Simulation summary

* SnCs2GeBr6 (space group P21/m), compare: mixture: PBEsol against the same mixture energy in PBEsol above the mixture of its competing phases -17 meV per atom